r²SCAN+rVV10 run on aluminium antimonide (AlSb), interstitial B (remark: the spin is unsure; a lower state may be missing) finished: number of unpaired spins in charge state 0 = 1, number of unpaired spins in charge state -1 = 0.0, μ_B in the PAW sphere at defect charge state q = 0 = 0.22 Bohr magnetons
r²SCAN+rVV10 run on ZnTe [F-43m], Sn on Te's site (remark: the spin is unsure) finished: number of unpaired spins in charge state +1 = 1, number of unpaired spins in charge state -1 = 1, number of unpaired spins in charge state -2 = 0.0, μ_Sn in the PAW sphere at defect charge state q = +1 = 0.26 Bohr magnetons, μ_Sn in the PAW sphere at defect charge state q = -1 = 0.23 Bohr magnetons
DFT-r2SCAN run on tetragonal barium metatitanate [#99], Y substitutional on Ti (remark: the perfect host is probably unstable at 0 K) finished: number of unpaired spins in charge state 0 = 1, number of unpaired spins in charge state -1 = 0.0
DFT-r2SCAN run on FeSi-type ruthenium monosilicide, interstitial F (remark: the spin is unsure; a lower state may be missing) finished: number of unpaired spins in charge state +1 = 0.0, number of unpaired spins in charge state 0 = 1, μ_F in the PAW sphere at defect charge state q = 0 = 0.00 Bohr magnetons